Simulation summary

## clean Ru(0001), surface Ru atom (bonded to 9 Ru, and to Cl of the adsorbate; level with the adsorbate-free surface's top heavy atom; one of 9 alike) beside reacted GeCl4 (split into ClGe (on Ru) and 3 × Cl (on Ru)), surface coverage 0.99 nm⁻²
r²SCAN+rVV10 results
remark: other products may be lower
d$_{min}$(Ru–Ru): 2.56 angstrom
maximum Ru–Ru bond length: 2.72 angstrom
surface–adsorbate Ru–Cl bond length: 2.51 angstrom